DFT results

Within RPBE on r²SCAN geometries, the recoil ejection of B from the surface of isolated h-BN monolayer (kick 25° from the outward normal at a random open azimuth to the B atom, which has 3 B-N bonds to the surface and is outermost, 4.06 nm² cell at 0 K) (remark: not checked against measurements) is found to have a ΔE for removal of neutral B to infinity (all atoms frozen) of 15.95 eV.

The recoil ejection of HfBr from the surface of reconstructed bare monoclinic HfO2(001) with 0.9 nm⁻² of O sites then each taken by 2 Br (kick along the outward normal to the group HfBr as a whole with ligands that it shared with its neighbours, which has 4 Hf-O and 1 Hf-Br bonds to the surface and whose Hf lies 1.93 Å below the highest atom, 1.06 nm² cell at 0 K) was studied in RPBE on r²SCAN geometries (remark: not checked against measurements), where its energy to remove a neutral HfBr fragment to infinity without any relaxation equals 16.61 eV.

Within PBEsol on r²SCAN geometries, the recoil ejection of Zn from the surface of reconstructed OH-terminated amorphous InGaZnO4 after substitution of OH by Cl at an areal density of 3.4 nm⁻² (kick along the outward normal to the Zn atom, which has 3 Zn-O and 1 Zn-Cl bonds to the surface and lies 1.79 Å below the highest atom, 1.16 nm² cell at 0 K) (remark: not checked against measurements; a learned potential made the glass) is found to have a ΔE for removal of neutral Zn to infinity (all atoms frozen) of 7.44 eV.

Within r²SCAN+rVV10 on r²SCAN geometries, the recoil ejection of F from the surface of initially bare Al(110), then modified (added F: 13.3 per nm²) (kick along the outward normal to the F atom, which has 1 F-Al bond to the surface and is outermost, 0.90 nm² cell at 0 K) (remark: the same calculation in r2SCAN missed its lab check on differences between elements' cohesive energies) is found to have a ΔE for removal of neutral F to infinity (all atoms frozen) of 7.05 eV.